DFT results

## Ir3Zn(11-20) surface (No. 187), 4.1 Å thin film
MVS results
work function Φ: 4.16 eV

## TiVO4, (110) film, film thickness ca. 14 Å, Miller indices {112} in the underlying tetragonal lattice, Se substitution at the outermost O positions
DFT-PBEsol results
work function Φ: 5.07 eV

## HfTaC2(1 1 0) surface (No. 129), 4.5 Å thin film
DFT-PBEsol results
work function Φ: 3.22 eV

## ScIrGa2 (P21/m), (001) surface, 4.8 Å film
DFT-r2SCAN results
work function Φ: 4.08 eV

## TaNi3, (0001) film, thickness ~13 Å, Fe replacing the outermost Ni atoms
BEEF-vdW results
work function Φ: 5.38 eV

## V2MoMn (Fm-3m), (110) surface, 4.2 Å film
DFT-PBEsol results
work function Φ: 4.54 eV

## Ni2GaP, (010) film, roughly 8 angstroms thick, using the ordered phase's crystallographic axes, outermost phosphorus atoms replaced by antimony
HISS+SOC results
work function Φ: 4.88 eV

## Mg3Hf3Zr(0001) surface (No. 176), 4.9 Å thin film
DFT-PBEsol results
work function Φ: 3.87 eV